Compound & Space group & Case & Theory & Remark & Result \\
\hline
cubic Y2O3 & Ia-3 & Si on Y's site next to a vacancy of O, charge +2, spin 1/2, on the Y site with 6 O at a mean 2.28 Å, about C1 symmetry, nucleus: O with 1 Si at 1.68 Å and 3 Y at 2.51 to 2.80 Å, 4.21 Å from the atom with the most spin & r2SCAN on HSE06 geometries & in a test radical the isotropic part was over 25% off the all-electron value & isotropic ¹⁷O hyperfine coupling a -12.1 MHz; axial ¹⁷O hyperfine coupling b (A∥ = a + 2b) -2.01 MHz \\
quartz (SiO$_2$) & No. 154 & substitutional S on the O site adjacent to Na at an interstitial site, charge 0, spin 1/2, about C1 symmetry, nucleus: O with 2 Si at 1.61 Å, 3.63 Å from the atom with the most spin & DD-PBE0 on HSE06 geometries & - & isotropic ¹⁷O hyperfine coupling a -7.54 MHz; axial ¹⁷O hyperfine coupling b (A∥ = a + 2b) -1.27 MHz; quadrupole coupling eQVzz/h of ¹⁷O -5.45 MHz; net spin on the atom (in its Voronoi cell) 0.024 electrons \\
monoclinic HfO$_2$ & No. 14 & substitutional Sc on the Hf site adjacent to substitutional W on the Hf site, charge +2, spin 1/2, about C1 symmetry, nucleus: O with 3 Hf at 2.04 to 2.18 Å, 2.74 Å from the atom with the most spin & DD-PBE0 on HSE06 geometries & - & isotropic ¹⁷O hyperfine coupling a -9.04 MHz; axial ¹⁷O hyperfine coupling b (A∥ = a + 2b) -9.49 MHz; net spin on the atom (in its Voronoi cell) 0.054 electrons \\
monoclinic ZrO$_2$ & - & substitutional Pd on the Zr site, charge -1, spin 1/2, about C1 symmetry, nucleus: O with 1 Pd at 1.97 Å and 2 Zr at 2.06 to 2.09 Å, 1.97 Å from the atom with the most spin & HSE & - & isotropic ¹⁷O hyperfine coupling a -9.79 MHz; axial ¹⁷O hyperfine coupling b (A∥ = a + 2b) -3.69 MHz; quadrupole coupling eQVzz/h of ¹⁷O -6.56 MHz; field-gradient asymmetry η 0.36; net spin on the atom (in its Voronoi cell) 0.017 electrons; net s spin on the atom (in its PAW sphere) 0.001 electrons \\
B1 MgO & - & substitutional Ga on the Mg site adjacent to substitutional Sc on the Mg site, charge -1, spin 1/2, about C2v symmetry, nucleus: O with 5 Mg at 2.04 to 2.15 Å and 1 Ga at 2.19 Å, 4.54 Å from the atom with the most spin, mean of 2 alike & DD-PBE0 on HSE06 geometries & - & isotropic ¹⁷O hyperfine coupling a 11.4 MHz; axial ¹⁷O hyperfine coupling b (A∥ = a + 2b) 1.05 MHz; quadrupole coupling eQVzz/h of ¹⁷O -0.64 MHz; net spin on the atom (in its Voronoi cell) -0.007 electrons \\
α-Al$_2$O$_3$ & - & substitutional Ca on the Al site adjacent to Cu at an interstitial site, charge +1, spin 1/2, about C1 symmetry, nucleus: O with 1 Cu at 1.91 Å and 4 Al at 1.91 to 2.10 Å, 1.91 Å from the atom with the most spin & r2SCAN on HSE06 geometries & in a test radical the isotropic part was over 25% off the all-electron value & isotropic ¹⁷O hyperfine coupling a -40.1 MHz; axial ¹⁷O hyperfine coupling b (A∥ = a + 2b) -17.0 MHz \\
beta-Ga$_2$O$_3$ & No. 12 & substitutional Al on the Ga site adjacent to substitutional Fe on the Ga site, charge 0, spin 5/2, on the Ga site with 6 O at a mean 2.00 Å and the Ga site with 6 O at a mean 2.00 Å, about C1 symmetry, nucleus: O with 2 Ga at 1.83 Å and 1 Fe at 1.96 Å, 1.96 Å from the atom with the most spin & DD-PBE0 on HSE06 geometries & - & isotropic ¹⁷O hyperfine coupling a -15.7 MHz; axial ¹⁷O hyperfine coupling b (A∥ = a + 2b) -1.96 MHz; quadrupole coupling eQVzz/h of ¹⁷O 5.82 MHz; net spin on the atom (in its Voronoi cell) 0.109 electrons \\
HfZrO4 & Pc & Cr on Hf's site, polar orthorhombic phase, Hf and Zr in alternate (001) planes, charge -2, spin 2, about C1 symmetry, nucleus: O with 1 Cr at 2.05 Å, 1 Hf at 2.07 Å and 1 Zr at 2.07 Å, 2.05 Å from the atom with the most spin & HSE & - & isotropic ¹⁷O hyperfine coupling a 2.32 MHz; axial ¹⁷O hyperfine coupling b (A∥ = a + 2b) 0.37 MHz; quadrupole coupling eQVzz/h of ¹⁷O 1.59 MHz; field-gradient asymmetry η 0.68; net spin on the atom (in its Voronoi cell) 0.029 electrons; net s spin on the atom (in its PAW sphere) -0.001 electrons \\
tetragonal SrTiO$_3$ & No. 140 & substitutional Mo on the Ti site, charge +1, spin 1/2, about C1 symmetry, nucleus: O with 1 Ti at 1.91 Å, 1 Mo at 2.02 Å and 2 Sr at 2.71 to 2.74 Å, 2.02 Å from the atom with the most spin & r2SCAN on HSE06 geometries & some of the distortion may be the host's own; in a test radical the isotropic part was over 25% off the all-electron value & isotropic ¹⁷O hyperfine coupling a -0.59 MHz; axial ¹⁷O hyperfine coupling b (A∥ = a + 2b) -3.16 MHz \\
hafnon (HfSiO$_4$) & - & substitutional Ti on the Hf site adjacent to H at an interstitial site, charge 0, spin 1/2, about C1 symmetry, nucleus: O with 1 Si at 1.62 Å, 1 Ti at 2.14 Å and 1 Hf at 2.23 Å, 2.14 Å from the atom with the most spin & HSE & - & isotropic ¹⁷O hyperfine coupling a 3.97 MHz; axial ¹⁷O hyperfine coupling b (A∥ = a + 2b) -1.75 MHz; net spin on the atom (in its Voronoi cell) 0.015 electrons; net s spin on the atom (in its PAW sphere) -0.001 electrons; net p spin on the atom (in its PAW sphere) 0.003 electrons \\
α-quartz GeO$_2$ & No. 152 & germanium–oxygen divacancy, charge +1, spin 1/2, about C1 symmetry, nucleus: O with 1 Ge at 1.77 Å, with the most spin & HSE & - & isotropic ¹⁷O hyperfine coupling a -35.9 MHz; axial ¹⁷O hyperfine coupling b (A∥ = a + 2b) -139 MHz; quadrupole coupling eQVzz/h of ¹⁷O -14.6 MHz; field-gradient asymmetry η 0.89; net spin on the atom (in its Voronoi cell) 0.959 electrons; net s spin on the atom (in its PAW sphere) 0.012 electrons \\
hexagonal La$_2$O$_3$ & No. 164 & substitutional Co on the La site, charge +2, spin 3, about Cs symmetry, nucleus: O with 1 Co at 1.84 Å and 3 La at 2.40 Å, 1.84 Å from the atom with the most spin & PBEsol on HSE06 geometries & a lower, rearranged state exists; not a gapped ground state in this method & isotropic ¹⁷O hyperfine coupling a -9.23 MHz; axial ¹⁷O hyperfine coupling b (A∥ = a + 2b) -3.20 MHz; quadrupole coupling eQVzz/h of ¹⁷O -2.91 MHz; net spin on the atom (in its Voronoi cell) 0.348 electrons \\
zircon-type ZrSiO$_4$ & - & substitutional La on the Zr site adjacent to a vacant O site, charge 0, spin 1/2, about Cs symmetry, nucleus: O with 1 Si at 1.61 Å, 1 Zr at 2.18 Å and 1 La at 2.31 Å, 5.7 Å from the atom with the most spin & PBEsol on HSE06 geometries & this charge is never the stable one & isotropic ¹⁷O hyperfine coupling a -6.69 MHz; axial ¹⁷O hyperfine coupling b (A∥ = a + 2b) -0.83 MHz; quadrupole coupling eQVzz/h of ¹⁷O -2.58 MHz; net spin on the atom (in its Voronoi cell) 0.005 electrons \\
anatase (TiO$_2$) & - & substitutional vanadium on the Ti site, charge 0, spin 1/2, about Cs symmetry, nucleus: O with 2 Ti at 1.88 to 1.90 Å and 1 V at 2.08 Å, 2.08 Å from the atom with the most spin & DD-PBE0 on HSE06 geometries & - & isotropic ¹⁷O hyperfine coupling a 0.51 MHz; axial ¹⁷O hyperfine coupling b (A∥ = a + 2b) -2.96 MHz; quadrupole coupling eQVzz/h of ¹⁷O 1.60 MHz; net spin on the atom (in its Voronoi cell) 0.017 electrons \\